r2SCAN ΔSCF on r2SCAN+rVV10 geometries run on hydroxylated wz-ZnO(0001) (5.6 μ-OH nm⁻²), surface Zn atom (bonded to 3 O, and to O of the adsorbate; 1.3 Å below the adsorbate-free surface's top heavy atom) beside intact adsorbed H2O, coverage 0.92 per nm² (remark: the slab has an unscreened polarization field; the slab's own field lowers the top's lines by roughly 0.2 eV against the substrate's; a bond of the surface opens) finished: Zn 2p3/2 binding energy shift relative to the substrate peak = 0.37 eV, Zn 2p3/2 core-level shift excluding final-state screening, relative to the same line of the substrate = 0.11 eV
rev-vdW-DF2//r2SCAN+rVV10 run on β-ZrF4(100) with one added ZrF4 unit, reaction Zr(NMe2)2* + F* + HNMe2(g) → Zr(NMe2)3* + HF(g) at the added Zr atom (originally bonded to 6 F), 1.54 nm² cell (remark: not checked against measurements; a state may be metastable) finished: reaction energy of the ligand's uptake = 0.44 eV
harmonic transition-state theory on rev-vdW-DF2 run on SiCl3F(ads) → SiCl3(ads) + F(ads) on NiSi(010) (Ni/Si termination, b < a < c) (remark: this method missed its lab check on barriers; only an estimate, as no saddle converged) finished: log10 k_f(200 °C) in s⁻¹ = 8.6, log10 k_f(300 °C) in s⁻¹ = 9.2, log10 k_f(400 °C) in s⁻¹ = 9.6, log10 of the reverse rate constant in s⁻¹ at 300 °C, per site at unit coverages = 0.3, common logarithm of the reaction probability per molecule striking the surface from the gas at 300 °C = -4.0
DD-PBE0 on HSE06 geometries run on alpha-Al2O3 (#167), Co(Al) center, charge -1, spin 3/2, about C3 symmetry, nucleus: Co with 6 O at 1.97 to 2.14 Å, part of the defect and with the most spin (remark: not checked against measurements) finished: quadrupolar coupling constant C_Q of ⁵⁹Co = 118 MHz
DFT-r2SCAN run on PdSi (#62), rearranged defect that replaces one Si with N (remark: may depend on the cell's size) finished: Ω_rel (supercell size: 192 sites) = -0.3 Å3, separation between the defect atom and its nearest Si neighbour = 1.80 Å, QTAIM charge of the N defect atom = -2.48 e
HSE06 on r2SCAN geometries run on amorphous Ga2O3, O atom (bonded to 3 Ga; 3.87 Å from the defect) at interstitial H (charge -1; as a hydroxyl; nearest metals Ga at 2.4 Å, Ga at 2.5 Å, Ga at 2.6 Å, Ga at 2.6 Å and Ga at 2.9 Å) (remark: such values missed their lab check; a learned potential made the glass; metals trap two of the electrons; includes a lasting rearrangement of the glass) finished: ¹⁷O quadrupole coupling constant (C_Q) = 5.35 MHz
r2SCAN+rVV10 run on OH-terminated amorphous HfO2 (6.7 OH nm⁻²), band of the bend of OH bonded to Hf (mixed with the bend of OH bonded to two Hf; Hf-O stretch of OH bonded to two Hf; the lower in wavenumber of 2 such; one mode per cell), 1.2 nm² cell (remark: such values missed their lab check in r2SCAN+rVV10; one small patch, and a learned potential made the glass) finished: harmonic frequency = 538 1/cm
LAK on r2SCAN geometries run on a-GaZnO (Ga:Zn = 1:5), O atom (bonded to 2 Ga and 1 Zn; 3.98 Å from the defect) at interstitial H (charge -1; as H on metal; nearest metals Zn at 1.7 Å, Zn at 1.8 Å, Zn at 2.9 Å, Zn at 3.0 Å and Ga at 3.1 Å) (remark: such values missed their lab check; a learned potential made the glass; usually not the lowest form at this charge) finished: ¹⁷O quadrupole coupling constant (C_Q) = 4.92 MHz
r2SCAN with semicore states run on a-InGaO (In:Ga = 1:5), Ga atom (bonded to 5 O at 1.87 to 2.11 Å), defect-free, quenched sample 5 (remark: such values missed their lab check; a learned potential made the glass; the sign means little, as η is near 1) finished: ⁷¹Ga quadrupolar coupling constant C_Q = 15.6 MHz
r2SCAN ΔSCF on r2SCAN+rVV10 geometries run on dried a-SiO2 with strained, exposed Si atoms and 1.4 free OH groups per nm², C atom (in C5H13AlO; bonded to 3 H and Al; one of 2 alike) of reacted AlMe2(OiPr) (inserted into a surface Si-O bond), coverage 0.69 per nm² (remark: not checked against measurements; one small patch, and a learned potential made the glass; the surface is metastable, as it has a lower form; other products may be lower) finished: initial-state part of the C 1s shift (relative to C bonded to 3 H and Al in gaseous AlMe2(OiPr)) = 0.18 eV
DFT-PBEsol run on Ta(110) with no preadsorbed species, band of the bend of CH bonded to two C and two Ta (mixed with the skeletal bend at CH bonded to two C and two Ta; the 9th highest in wavenumber of 9 such; one mode per cell) at the reacting site after the step RuCp2 → Ru(C5H5)* + C5H5*, 1.2 nm² cell (remark: not checked against measurements; the product may have lower forms) finished: out-of-plane IR intensity per cell = 1.1 km/mol
ωB97M-V/C-PCM//B3LYP-D4 run on wet-etch step in which H3PO4 in water breaks the Si-O bond of the SiO2 cluster model Si(OH)2F-OSiH3, 4 further explicit waters, etchant at 1 mol/L, associative path (remark: this method missed its lab check) finished: Gibbs energy of activation at 25 °C taken as the largest increase from the reactants or any preceding minimum = 72.4 kJ mol⁻¹, base-10 logarithm of the per-bond Eyring rate in s⁻¹ at 25 °C and an etchant concentration of 1 mol L⁻¹ = 0.1
harmonic transition-state theory on r2SCAN+rVV10//rev-vdW-DF2 run on reaction Ni(CH2CHCH2)(Cp)* → Ni(CH2CHCH2)* + (Cp)* on Ni-terminated δ-Ni2Si(100) (axes b < a < c) precovered with 13.4 Si per nm², 1.05 nm² cell (remark: the same calculation in rev-vdW-DF2 missed its lab check on clean surfaces' barriers; DFT didn't follow the whole path; may be too fast, as any rise to the separated fragments isn't counted) finished: common logarithm of the reaction probability per molecule striking the surface from the gas at 300 °C = 0.0
r2SCAN with HSE06 band edges + a hydrogenic model with r2SCAN's band mass run on InAlP2 (#115), C(P) center (remark: this method missed its lab check) finished: charge-state transition level (0/−) referenced to the VBM = 0.06 eV, charge-state transition level (0/−) under the CBM = 2.21 eV
r2SCAN molecular dynamics run on WS2, knocked-on sulfur atom, 2H polytype, bonded to 3 W, 150-atom cell at 0 K, at r2SCAN+rVV10's lattice, kicked about 3° off [0001], 47° from pointing at a bonded neighbour, on a line that passes 0.2 Å from the S atom 3.1 Å ahead (remark: not checked against measurements; may be off, as a trajectory didn't conserve energy well) finished: displacement threshold T_d for residual damage of any type = 34.2 eV, displacement threshold energy E_d for creating a Frenkel pair of any atom = 34.2 eV
r2SCAN+rVV10 on rev-vdW-DF2 geometries run on bare Ni(111), ordered monolayer of the thiol C18H38S (R-SH → RS* + ½ H2, R = octadecyl), 4.81 molecules per nm², 1 per cell (remark: not checked against measurements) finished: monolayer formation energy per molecule from the uncoated substrate and the vapor (negative values favorable) = -3.26 eV, WF of the uncoated surface = 5.00 eV